## BaFe2Al9 [P6/mmm, no. 191], Mn_Fe center, 16.7% Mn
PBEsol results
density of states within about 0.4 eV of the Fermi level: 0.570 states/eV per atom
spin polarisation near the Fermi level: -9.29 %
net spin moment of the cell: 2.005 μB
largest spin moment on one atom: 1.160 μB

## cubic BaFeO3 [Pm-3m], Sn substituting for Fe, 1 in 8
WC results
remark: doubtful: it includes the strain energy of another functional's geometry
substitution energy: -0.19 eV